Calculated properties

## H-passivated Si(100)-2×1 surface with H–Si–Si–H dimers, ordered monolayer of the alkene C13H27N (Si-H* + R-CH=CH2 → Si-CH2CH2R*, R = 11-aminoundecyl), 3.38 × 10¹⁴ molecules/cm², 2 per cell
rev-vdW-DF2 results
no. of gauche bonds in tails: 0 per cell
mean number of adsorbate–substrate bonds: 1 per molecule
bond length ⟨r(C_mol–Si_surf)⟩: 1.91 Å

## α-SiO2(0001) (quartz) bearing 9.7 geminal Si-OH groups per nm², ordered monolayer of the silanetriol C11H26O4Si (O-H* + R-Si(OH)3 → O-Si(OH)2R* + H2O, R = 11-hydroxyundecyl), 4.87 × 10¹⁴ molecules/cm², 1 per cell
rev-vdW-DF2 results
remark: the silanes aren't cross-linked; includes a rearrangement of the surface
no. of gauche bonds in tails: 0 per cell
mean number of adsorbate–substrate bonds: 1 per molecule
Si_ads–O_surf bond distance: 1.64 Å

## clean Cu2O(111) surface, ordered monolayer of the sulfonic acid C4H10O3S (R-SO3H → RSO3* + H*, R = butyl, H* on a surface anion), 3.23 × 10¹⁴ molecules/cm², 1 per cell
rev-vdW-DF2 results
remark: a non-stoichiometric surface may be more stable; includes a rearrangement of the surface
no. of gauche bonds in tails: 0 per cell
mean number of adsorbate–substrate bonds: 1 per molecule
O_ads–Cu_surf bond distance: 1.86 Å

## bare W(110), ordered monolayer of the carboxylic acid C19H38O2 (R-COOH → RCOO* + ½ H2, R = octadecyl), 4.04 molecules per nm², 2 per cell
rev-vdW-DF2 results
no. of gauche bonds in tails: 0 per cell
mean number of adsorbate–substrate bonds: 2 per molecule
bond length ⟨r(O_mol–W_surf)⟩: 2.10 Å